According to optB86b-vdW+U, ZnHfO3 (R3c) has a mean electron mass of 0.40 m_e.
At the rVV10 level, ZnCdC2N4 (R-3m) (1 + 1 superlattice) shows a mean electron mass of 0.65 m_e.
According to TASK, KNaCu2TeSe (P-3m1) (2 + 2 superlattice) has a mean electron mass of 0.18 m_e.
At the PBEsol level, CdZn5S6 (R3) shows a mean electron mass of 0.16 m_e.